Simulation summary

| Formula | Space group | Method | Average nearest-neighbor distance at the 9-coordinate Sn site [Å] |
|---|---|---|---|
| YSc3Al4Sn4 | #8 | r²SCAN | 2.971 |